Simulation summary

1. In-Ga-O in the amorphous phase (In:Ga at. ratio 2:1), O atom (bonded to 2 In and 1 Ga; 3.11 Å from the defect) at an O vacancy holding one H (charge -1; as H on metal; the missing O was bonded to 1 In and 2 Ga; nearest metals Ga at 1.7 Å, Ga at 1.9 Å, In at 1.9 Å, In at 3.2 Å and In at 3.3 Å): r2SCAN (remark: such values missed their lab check; a learned potential made the glass; it may ionize in a larger cell; metals trap two of the electrons, and in HSE06 such forms are almost never as stable as charge +1) ¹⁷O quadrupolar coupling constant C_Q 4.67 MHz, ηQ 0.65
2. non-crystalline In–Ga–Zn oxide with [In]:[Ga]:[Zn] = 2:1:3, O atom (bonded to 2 In and 2 Zn; 2.65 Å from the defect) at an O vacancy (charge +2; the missing O was bonded to 2 Ga and 2 Zn; nearest metals Ga at 2.1 Å, Zn at 2.2 Å, Zn at 2.4 Å, Ga at 2.4 Å and Zn at 3.2 Å): HSE06 on r²SCAN geometries (remark: such values missed their lab check; a learned potential made the glass) ¹⁷O quadrupolar coupling constant C_Q 1.36 MHz
3. non-crystalline In–Ga–Zn oxide with [In]:[Ga]:[Zn] = 4:2:3, O atom (bonded to 1 In and 2 Ga; 2.60 Å from the defect) at an O vacancy with one H 3.7 Å away (charge -1; as H on metal; the missing O was bonded to 1 In, 1 Ga and 2 Zn; the metals nearest to the vacant site are Zn at 1.6 Å, In at 2.0 Å, In at 2.2 Å, Zn at 2.3 Å and Ga at 3.0 Å): r2SCAN (remark: such values missed their lab check; a learned potential made the glass; it may ionize in a larger cell; metals trap two of the electrons, and in HSE06 such forms are almost never as stable as charge +1) ¹⁷O quadrupolar coupling constant C_Q 5.12 MHz, ηQ 0.39
4. non-crystalline In–Ga–Zn oxide with [In]:[Ga]:[Zn] = 1:4:1, O atom (bonded to 3 Ga; 3.61 Å from the defect) at an O vacancy holding two H (charge +2; as one H on metal and a hydroxyl; the missing O was bonded to 1 In, 1 Ga and 2 Zn; nearest metals Zn at 1.9 Å, Zn at 2.0 Å, Ga at 2.2 Å, In at 2.4 Å and Ga at 3.5 Å): LAK on r²SCAN geometries (remark: such values missed their lab check; a learned potential made the glass; the structure isn't a minimum in HSE06) ¹⁷O quadrupolar coupling constant C_Q 5.25 MHz
5. non-crystalline In–Ga–Zn oxide with [In]:[Ga]:[Zn] = 10:1:1, O atom (bonded to 2 In and 1 Zn; 2.78 Å from the defect) at an O vacancy holding two H (charge 0; as two H on metals; the missing O was bonded to 2 Ga and 1 Zn; nearest metals Ga at 1.6 Å, Ga at 2.1 Å, Zn at 2.1 Å, Ga at 3.2 Å and In at 3.5 Å): LAK on r²SCAN geometries (remark: such values missed their lab check; a learned potential made the glass; includes a lasting rearrangement of the glass) ¹⁷O quadrupolar coupling constant C_Q 2.42 MHz
6. In-Ga-O in the amorphous phase (In:Ga at. ratio 3:1), O atom (bonded to 1 In and 2 Ga at 1.84 to 2.15 Å), quenched, defect-free, sample ID 5: r²SCAN with semicore states (remark: such values missed their lab check; a learned potential made the glass) ¹⁷O quadrupolar coupling constant C_Q 4.91 MHz
7. amorphous Ga2O3, O atom (of a hydroxyl; neighbours Ga at 1.86 Å (which has 4 O), Ga at 1.91 Å (5 O); H at 0.991 Å; 0.99 Å from the defect) at interstitial H (charge -1; as a hydroxyl; nearest metals Ga at 2.5 Å, Ga at 2.5 Å, Ga at 2.7 Å, Ga at 3.2 Å and Ga at 3.2 Å): HSE06 on r²SCAN geometries (remark: such values missed their lab check; a learned potential made the glass; metals trap two of the electrons) ¹⁷O quadrupolar coupling constant C_Q 7.19 MHz, ηQ 0.79
8. In-Zn-O in the amorphous phase (In:Zn at. ratio 1:5), O atom (bonded to 4 Zn; 2.93 Å from the defect) at an O vacancy holding one H (charge +1; as H on metal; the missing O was bonded to 4 Zn; nearest metals Zn at 1.9 Å, Zn at 2.0 Å, Zn at 2.1 Å, Zn at 2.1 Å and Zn at 3.5 Å): r2SCAN (remark: such values missed their lab check; a learned potential made the glass) ¹⁷O quadrupolar coupling constant C_Q 1.17 MHz, ηQ 0.71
9. low-density a-InGaZnO4 model with ρ = 5.24 g·cm⁻³, O atom (bonded to 2 In and 2 Zn; 3.78 Å from the defect) at an O vacancy with one H 2.6 Å away (charge -1; as H on metal; the missing O was bonded to 2 In and 2 Zn; the metals nearest to the vacant site are In at 1.6 Å, In at 2.0 Å, Zn at 2.2 Å, Zn at 2.3 Å and Ga at 3.4 Å): r2SCAN (remark: such values missed their lab check; a learned potential made the glass; metals trap two of the electrons, and in HSE06 such forms are almost never as stable as charge +1) ¹⁷O quadrupolar coupling constant C_Q 1.78 MHz, ηQ 0.72
10. non-crystalline In–Ga–Zn oxide with [In]:[Ga]:[Zn] = 1:1:4, O atom (neighbours Zn at 1.97 Å (which has 3 O), Ga at 1.97 Å (5 O), Zn at 2.03 Å (4 O), In at 2.19 Å (6 O); 2.66 Å from the defect) at an O vacancy with one H 3.4 Å away (charge -1; as H on metal; the missing O was bonded to 1 Ga and 2 Zn; the metals nearest to the vacant site are Zn at 1.6 Å, Zn at 1.7 Å, Zn at 2.1 Å, Zn at 2.2 Å and Zn at 3.3 Å): HSE06 on r²SCAN geometries (remark: such values missed their lab check; a learned potential made the glass; it may ionize in a larger cell; metals trap two of the electrons, and in HSE06 such forms are almost never as stable as charge +1; includes a lasting rearrangement of the glass) ¹⁷O quadrupolar coupling constant C_Q -2.55 MHz, ηQ 0.26
11. In-Ga-O in the amorphous phase (In:Ga at. ratio 1:5), O atom (bonded to 3 Ga; 3.66 Å from the defect) at interstitial H (charge -1; as a hydroxyl; nearest metals Ga at 2.6 Å, Ga at 2.6 Å, Ga at 2.7 Å, Ga at 2.8 Å and Ga at 3.0 Å): LAK on r²SCAN geometries (remark: such values missed their lab check; a learned potential made the glass; metals trap two of the electrons, and in HSE06 such forms are almost never as stable as charge +1; includes a lasting rearrangement of the glass) ¹⁷O quadrupolar coupling constant C_Q 5.61 MHz
12. amorphous In-Zn oxide (In:Zn = 2:1), O atom (bonded to 4 In; 3.33 Å from the defect) at interstitial H (charge +1; as a hydroxyl; nearest metals Zn at 2.4 Å, In at 2.6 Å, In at 2.8 Å, In at 2.9 Å and In at 3.0 Å): HSE06 on r²SCAN geometries (remark: such values missed their lab check; a learned potential made the glass; the structure isn't a minimum in HSE06) ¹⁷O quadrupolar coupling constant C_Q 2.94 MHz